Simulation summary

## β-gallium sesquioxide [C2/m], (001) biaxial strain, ε = +1.2%
PBEsol results
E<sub>strain</sub>: 2.463 meV/atom
mean in-plane stress σ<sub>∥</sub> (positive = tensile): 3.921 GPa